Calculated properties

Q: What does r2SCAN meta-GGA give for a self-trapped hole polaron in silver orthosilicate (Ag₄SiO₄) (P4₂/n) (remark: no self-trapped carrier was found)?
A: The trapping energy is 0.00 eV.

Task: estimate the r2SCAN meta-GGA result for a self-trapped hole polaron in LaSb₅O₁₂ (R3̄m).
Answer: trapping energy 0.42 eV, level above valence band 1.52 eV, distortion energy 1.10 eV and hopping barrier 0.22 eV